- W3MoSe8 [P-6m2]: r2SCAN+rVV10 W 5d orbital occupancy per atom 5.0, DOS-weighted average of E − E_VBM over occupied W 5d states -3.19 eV, Mo 4d orbital occupancy per atom 5.2, DOS-weighted average of E − E_VBM over occupied Mo 4d states -3.09 eV, Se 4p orbital occupancy per atom 4.2, DOS-weighted average of E − E_VBM over occupied Se 4p states -3.72 eV
- Cs2TlInI6 [R-3]: r2SCAN+rVV10 magnitude of the I quadrupole coupling constant 687 MHz, highest I NQR frequency 206 MHz
- Li3HfV2S6 [C2/m]: r2SCAN shifted to the HSE06 gap refractive index n_b at 589 nm 2.23, refractive index at 589 nm approximately along c* 2.59, refractive index for 589 nm light polarised at an angle of 8° to the a-axis 3.04
- Te2O3F3 [R-3]: r2SCAN+rVV10 shifted to the HSE06 gap n_∞ 1.87, ε_inf 3.50, refractive index n (λ = 589 nm) 1.92, Δn(λ → ∞) 0.109, optical anisotropy Δn (589 nm) 0.131, Abbe number (ν_d) 22
- NbIr4Al5 [P4/mmm], 193Ir Mössbauer spectrum: r2SCAN mean IS (vs. metallic Ir) -0.36 mm/s
- Sr2NiHfS5 [Cmc21]: HSE06 theoretical smallest direct band-gap energy E_g,dir 1.41 eV, theoretical band gap with SOC 1.30 eV
- CuSbTe3 [P21/m]: r2SCAN+rVV10 DOS(E_F) (with SOC) 0.35 per eV per atom
- MgCu2Al [Fm-3m]: r2SCAN theoretical bandgap 0.0 eV
- LaPtP [P-6m2]: r2SCAN lightness (L*) 69, CIELAB a* (+ red, − green) 6, b* value -2, CIELAB chroma 6
- Rh3Ir2Pt [P4/mmm]: r2SCAN shortest Rh–Ir distance 2.66 Å, closest Pt–Pt contact distance 2.71 Å, closest Rh–Rh contact distance 2.71 Å
- C12H26S2 [P-1]: r2SCAN+rVV10 sulfur electric field gradient (V_zz) -24.0 ×10²¹ V/m², EFG asymmetry (S) 0.65, magnitude of the S quadrupole coupling constant 40.2 MHz, highest S NQR frequency 21.5 MHz
- BaSr9Ca2 [P4/mmm]: r2SCAN average Bader volume of Ba 51.7 Å3, average Bader volume of Sr 50.8 Å3, average Bader volume of Ca 79.3 Å3